Simulation summary

Crystal & Symmetry & Functional & Remark & Result \\
\hline
SrMgPt2Al & I-4m2 & r²SCAN & without LO-TO splitting & highest zone-center phonon frequency 310 cm-1 \\
Mg$_{4}$SrS$_{5}$ & No. 12 & DSH+SOC & - & theoretical band gap 4.72 eV \\